First-principles data

We ran GGA-PBEsol on ZrAg2KCsS4 (P2, monoclinic) and found that its atomic volume is 27 A^3/atom. We ran r²SCAN on LaRhGa (C2/m) and found that its atomic volume is 21 A^3/atom.